First-principles data

[r²SCAN+rVV10] EuZn2P2 (P-3m1): spin moment of Eu = 6.78 μB
[r²SCAN+D3] EuCd2P2 (P-3m1): spin moment of Eu = 6.82 μB